DFT results

[PET-OMat-S (machine-learned potential)] HfSnO4 in Cmmm, (010) surface, 3.4 Å film: surface energy γ = 1.87 J m⁻²